DFT results

Calculations on RbK2PbF8 in P2/m with DFT (r2SCAN) yield a computed energy gap of 2.4 eV.